Calculated properties

Crystal  Case  Method  Remark  Result
splitting of the Ge-H bond of the SiGe model compound GeH2(SiH3)-H by the F⁻ anion in water  direct mechanism with no adduct intermediate, 3 additional explicit waters, etchant concentration 1 mol/L  ωB97M-V/SMD//B3LYP-D4  this method missed its lab check; ωB97M-V's barriers for Ge and SiGe are far above those from measured etch rates  gas-phase electronic contribution to the activation free energy at 25 °C 76.7 kJ mol⁻¹; implicit-solvent correction to the activation free energy at 25 °C 44.3 kJ mol⁻¹; ΔZPE term of the free-energy barrier ΔG‡ at 25 °C 2.9 kJ mol⁻¹; thermal enthalpy contribution to the Gibbs free energy of activation at 25 °C -2.7 kJ mol⁻¹; entropic contribution (−TΔS‡) to the Gibbs free energy of activation at 25 °C 57.2 kJ mol⁻¹
amorphous mixed oxide of indium, gallium and zinc in the atomic proportions 2:1:2  O atom (bonded to 1 In and 3 Zn; 2.92 Å from the defect) at an O vacancy (charge 0; the missing O was bonded to 1 In, 1 Ga and 1 Zn; nearest metals Zn at 1.7 Å, In at 1.8 Å, Ga at 2.4 Å, Zn at 2.9 Å and In at 3.2 Å)  r2SCAN meta-GGA  not checked against measurements; a learned potential made the glass; with the core hole its sign may differ  initial-state O 1s core-level shift (CLS) from the mean O binding energy in the defect-free film 0.58 eV; initial-state contribution to the O 1s binding energy shift, referenced to the same atom with no defect present 0.11 eV